Calculated properties

Formula  Case  Theory  Remark  Highest occupied eigenvalue of the reacted slab, referenced to the vacuum level, with no gas-phase products present [eV]  E_LUMO of the reacted slab (E_vac = 0, any gas product removed) [eV]  Shift in the out-of-plane dipole per cell relative to the pre-step surface (positive toward vacuum, after reaction and loss of any volatile product) [e Å]
amorphous SiO2 surface bearing 1.4 free OH groups per square nanometer  etch step (*O)2SiF2 + HF(g) + H2O(g) → (*O)SiF3 + *OH + H2O(g) (HF breaking the Si-O back bond, with H2O as the proton's relay; once the site has reacted with 1 HF), site: Si, initial bonds: F 1.58 Å, F 1.58 Å, O 1.59 Å, O 1.61 Å, bond broken: 1.61 Å, cell area: 1.45 nm²  r2SCAN+rVV10  one patch of a glass that a learned potential made; one site of one small amorphous model; other bonds change too; the surface is metastable, as it has a lower form  -7.56  -1.87  0.17